| Compound | System | Method | Remark | Arrhenius activation energy for product desorption into the gas phase at 250 °C [eV] | Common logarithm of k_des in s⁻¹ for the volatile product at 250 °C |
|---|---|---|---|---|---|
| amorphous SiO2 with 4.1 OH per nm² | reaction [C4H9O3P]H* + Hf(NMe2)4 → [C4H9O3P]Hf(NMe2)3* + HNMe2 (Hf(NMe2)4 = tetrakis(dimethylamido)hafnium) at a full inhibitor layer of butylphosphonic acid (bound by BuPO3H2 + OH* → PC4H10O3* + H2O; 3.4 per nm²), less one molecule per cell,, 1.45 nm² cell, gas at 10 Pa | transition-state theory on HSE06-D3(BJ)//r2SCAN+rVV10 | not checked against measurements; a chelated product may be lower; an upper limit; one patch of a glass that a learned potential made; the slab has a lower form; with estimated vibrations | 0.72 | 9.9 |